Calculated properties

MoZrSi (Fmmm) by PBEsol+DMFT => largest paramagnetic-state d-shell local moment at long times 0.122 μB, largest instantaneous d-shell magnetic moment 1.783 μB, mass enhancement m*/m 1.086